Simulation summary

## ordered Cd₀.₅Zn₀.₅Se₀.₇₅Te₀.₂₅ (space group No. 25), +1.2% [001]/[010] shear strain
PET-MAD-S 1.6 (machine-learned potential) results
lowest optical phonon frequency at Γ (imaginary shown as negative): 41.39 cm⁻¹